Simulation summary

We ran HSE06 on the point defect O_N in tetragonal Y2ScAlN4 (I-4) (25% O substitution) and found that its computed width of the largest electronic gap close to EF is 1.576 eV, its computed E_LUMO − E_HOMO is 0.029 eV, its total magnetization of the cell is 1 μB and its largest single-site spin moment (m_max) is 0.104 μB.